Q: What does hybrid DFT (HSE06) give for a stack of SiO2 on Si(001) (model 4) (int. 1) (remark: one small model of the interface; this method missed its lab check)?
A: The height of the Si valence band maximum above that of amorphous SiO2 is 3.39 eV and the ΔEC = EC(a-SiO2) − EC(Si) is 2.96 eV.

Task: estimate the optB86b-vdW result for monolayer H-MoTe2 on a polar monolayer of α-In2Se3-type Ga2S3 (1×1 on 1×1 cells, the polar layer strained to fit, the polar layer's dipole away from H-MoTe2, which lies on its sixfold side) (remark: not checked against measurements).
Answer: valence band offset (H-MoTe2's edge minus the polar layer's) 1.477 eV, valence band edge of H-MoTe2 relative to the vacuum below the polar layer -3.823 eV, conduction band offset (H-MoTe2's edge minus the polar layer's) 0.909 eV and conduction band edge of H-MoTe2 relative to the vacuum below the polar layer -2.647 eV